{"formula": "triply Ge-backbonded Ge dangling-bond defect with additional Cl close to where HfO2 meets the (001) face of germanium", "case": "in the germanium, 0.4 Å away from interface 1 with HfO2, top (001) face", "xc": "DFT-r2SCAN", "remark": "one site in one model; one charge is only metastable; a lower structure may be missing; the passivant also bonds to other atoms; the same calculation in HSE06 missed its lab check", "(+2/0) charge transition level above the Ge VBM [eV]": -0.80}